Calculated properties

compound & symmetry & method & heat of formation [eV per atom] \\
\hline
MnCo₂Ir & Fm3̄m, No. 225 & r2SCAN & -0.15 \\